DFT results

Q: What does rev-vdW-DF2//r2SCAN+rVV10 give for the reaction Hf(NMe2)* + F* + HNMe2(g) → Hf(NMe2)2* + HF(g) at a top Hf atom (originally bonded to 6 F; already out on the surface, 6.3 Å from its lattice site) on fluorinated monoclinic HfO2(-111) surface at a F coverage of 18.3 nm⁻² (surface: rebuilt, cell area: 1.31 nm²) (remark: not checked against measurements; includes a rearrangement of the surface; the surface has many rebuilt forms, and lower ones may exist; the surface is metastable, as it has a lower form)?
A: The ligand uptake energy (negative = exothermic) is 0.98 eV.

Task: estimate the ωB97M-V//r2SCAN+rVV10 result for the reaction Al(CH3)* + F* + Al(CH3)3(g) → Al(CH3)2* + AlF(CH3)2(g) at a top Al atom (originally bonded to 6 F) on α-AlF3(01-12), six-coordinated site (surface area of 1.92 nm² per cell) (remark: not checked against measurements).
Answer: ligand uptake energy (negative = exothermic) 0.98 eV